Simulation summary

V0.25Nb1.75O5 (No. 15), substitutionally disordered alloy | r2SCAN meta-GGA | formation energy -2.83 eV per atom
BaSe (Pm-3m), (111) surface, ending in half a plane of Ba over Se | r2SCAN+rVV10 | calculated gap at face 1.60 eV
(001)-oriented MoScCa2O6 surface (No. 14), top layer Ca2O2, then 2 O, from the bulk band edges | HSE06 hybrid DFT | electron affinity 1.97 eV
(010)-oriented RhAsS surface (No. 29), top layer S, then Rh, from the bulk band edges | HSE06 hybrid DFT | ionization energy 6.12 eV
scheelite-type hafnium germanate, N_O, at the allowed chemical potentials that minimize its formation energy | r2SCAN with HSE06 band edges (remark: further charges may be stable) | formation energy with Fermi level in mid gap 2.23 eV
(010)-oriented Zn2CdO3 surface (No. 9), top layer CdZnO, then O, from the bulk band edges | HSE06 hybrid DFT | electron affinity 4.81 eV
Bi12SiO20 (I23), Sn on Bi's site | r2SCAN with HSE06 band edges | emission width at 300 K (electron capture at charge 0) 0.64 eV
Ti2(PO4)3 (R-3c), (11-20) surface, ending in 4 O over P and 2 P | r2SCAN meta-GGA | surface energy 0.58 J/m²
Cu2Mg2Sr3As4 (No. 164), C_As, Wyckoff position 2d (1/3, 2/3, 0.61) | HSE06 hybrid DFT | transition level above valence band (0/-1) 0.02 eV | transition level below conduction band (0/-1) 0.98 eV
(01-15)-oriented CuGdO2 surface (No. 166), top layer half a layer of Cu, then GdO2, from the bulk band edges | HSE06 hybrid DFT | ionization energy 5.10 eV
(10-11)-oriented GaCu2RuSc4 surface (No. 166), top layer Ga, then Sc | r2SCAN meta-GGA | work function 3.88 eV
(111)-oriented Sn2Sr3O7 surface (No. 63), top layer O, then 2 Sr, from the bulk band edges | r2SCAN meta-GGA | ionization energy 4.86 eV
AlICl6 (No. 4), Be_Al | r2SCAN+rVV10 with HSE06 band edges (remark: further charges may be stable) | unpaired electrons (charge 0) 1 | unpaired electrons (charge -1) 0.00
(10-10)-oriented hexagonal triberyllium dinitride surface, top layer Be2N, then Be2N2, from the bulk band edges | r2SCAN meta-GGA | electron affinity 1.17 eV
C7H14ClN10NdO6 (No. 2), V_H, 2i site at (0.48, 0.34, 0.74), in equilibrium with the host's decomposition products | r2SCAN+rVV10 with HSE06 band edges (remark: further charges may be stable) | formation energy with Fermi level at valence band top (charge 0) 1.73 eV | formation energy with Fermi level at valence band top (charge -1) 3.78 eV
monoclinic HfO2 (P21/c), Ca on Hf's site next to interstitial H | HSE06 hybrid DFT (remark: the host may rearrange around Ca_Hf–H_i(+1)) | net spin moment (charge +1) 0 μB